compound; case; method; remark; E_ads per N atom vs. gas-phase NH3 − (3/2) H2, negative when exothermic [eV]
layer of atomic N on the Si-terminated MnP-type RhSi(011) surface; lattice parameters b < a < c, 10.1 N atoms per nm²; rev-vdW-DF2; "this method missed its lab check on pure metals; metastable, as a structure with a displaced host atom lies over 1 eV lower"; 1.34
layer of N atoms adsorbed on the (10-12) surface of TaSi2 terminated by Si; 4.9 N atoms per nm²; RPBE on rescaled rev-vdW-DF2 geometries; the same calculation in rev-vdW-DF2 missed its lab check on pure metals; 0.13